DFT results

We ran r2SCAN meta-GGA on a Ga atom (with a share of the trapped electrons; neighbours O at 1.89, 1.93 and 2.00 Å; nearest metal Zn at 2.45 Å; 3.59 Å from the defect) at interstitial H (charge -1; as a hydroxyl; nearest metals Ga at 2.3 Å, Ga at 2.6 Å, Ga at 2.7 Å, Zn at 3.0 Å and Ga at 3.2 Å) in a-GaZnO (Ga:Zn = 5:1) (remark: a learned potential made the glass; metals trap two of the electrons; includes a lasting rearrangement of the glass) and found that its gain ΔN_s in sphere-integrated s-state occupation, referenced to the same atom in the defect-free system is 0.13.
When a Ga atom (with a share of the trapped electrons; neighbours O at 1.93, 1.95 and 2.14 Å; H at 1.80 Å; nearest metal Ga at 2.47 Å; 1.28 Å from the defect) at an O vacancy holding one H (charge -1; as H on metal; the missing O was bonded to 2 Ga and 1 Zn; nearest metals Ga at 1.3 Å, Ga at 1.7 Å, Zn at 2.1 Å, Ga at 3.0 Å and Ga at 3.5 Å) in amorphous phase of In-Ga-Zn-O with 1:4:1 cation stoichiometry is calculated with r2SCAN meta-GGA (remark: a learned potential made the glass; metals trap two of the electrons, and in HSE06 such forms are almost never as stable as charge +1), the gain ΔN_s in sphere-integrated s-state occupation, referenced to the same atom in the defect-free system is 0.09.
We ran r2SCAN meta-GGA on an In atom (with a share of the trapped electrons; neighbours O at 2.14, 2.22, 2.23 and 2.31 Å; nearest metal Ga at 2.74 Å; 2.18 Å from the defect) at an O vacancy (charge 0; the missing O was bonded to 1 In and 2 Ga; nearest metals Ga at 1.6 Å, Ga at 2.1 Å, In at 2.2 Å, Ga at 3.0 Å and Ga at 3.3 Å) in a-InGaO (In:Ga = 1:5) (remark: a learned potential made the glass) and found that its gain ΔN_s in sphere-integrated s-state occupation, referenced to the same atom in the defect-free system is 0.12.
When an In atom (with a share of the trapped electrons; neighbours O at 2.16, 2.17 and 2.19 Å; H at 1.91 Å; nearest metal In at 2.91 Å; 1.56 Å from the defect) at an O vacancy with one H 2.5 Å away (charge -1; as H on metal; the missing O was bonded to 4 In; the metals nearest to the vacant site are In at 1.6 Å, In at 1.9 Å, In at 2.4 Å, In at 2.6 Å and Zn at 3.6 Å) in a-InZnO (In:Zn = 2:1) is calculated with r2SCAN meta-GGA (remark: a learned potential made the glass; it may ionize in a larger cell; metals trap two of the electrons, and in HSE06 such forms are almost never as stable as charge +1), the gain ΔN_s in sphere-integrated s-state occupation, referenced to the same atom in the defect-free system is 0.11.
We ran r2SCAN meta-GGA on a Ga atom (with a share of the trapped electrons; neighbours O at 2.11, 2.17 and 2.18 Å; nearest metal Ga at 3.08 Å; 3.15 Å from the defect) at interstitial H (charge -1; as a hydroxyl; nearest metals Ga at 2.5 Å, Ga at 2.6 Å, Ga at 2.9 Å, Ga at 3.2 Å and Ga at 3.2 Å) in amorphous Ga2O3 (a-Ga2O3) (remark: a learned potential made the glass; it may ionize in a larger cell; metals trap two of the electrons) and found that its gain ΔN_s in sphere-integrated s-state occupation, referenced to the same atom in the defect-free system is 0.33.